TiVCN (P4/mmm, no. 123), fixed TiNbCN cell / DFT-r2SCAN / density of states within about 0.2 eV of the Fermi energy: 0.616 states/eV per atom / average band velocity magnitude at EF: 4.241 10⁵ m/s
VHfS2Se2, sheet, +0.5% biaxial strain in its plane / DFT-PBE (remark: doubtful) / density of states within about 0.2 eV of the Fermi energy: 0.484 states/eV per atom
ScCrH2 (Pmmm, no. 47) / DFT-PBE / density of states within about 0.2 eV of the Fermi energy: 0.411 states/eV per atom / average band velocity magnitude at EF: 3.305 10⁵ m/s / degree of spin polarisation around EF: -14.11 % / largest on-site spin moment: 2.396 Bohr magnetons
ThPb (R-3m) / BLYP (remark: doubtful) / density of states within about 0.2 eV of the Fermi energy: 0.943 states/eV per atom
Pb2TiMoO6 (Fm-3m, no. 225) / DFT-r2SCAN / density of states within about 0.2 eV of the Fermi energy: 0.288 states/eV per atom / degree of spin polarisation around EF: 76.87 %
SnCuO2 (P4mm), on the lattice of SnCdO2 / r2SCAN+D3(BJ) (remark: doubtful) / density of states within about 0.2 eV of the Fermi energy: 0.391 states/eV per atom
RuPd2NiGe2 (P-4m2, no. 115), +1% equibiaxial strain in (001) / AM05 / density of states within about 0.2 eV of the Fermi energy: 0.765 states/eV per atom
Ga2B2N3P (Pmm2) / r2SCAN+D3(BJ) / density of states within about 0.2 eV of the Fermi energy: 0.166 states/eV per atom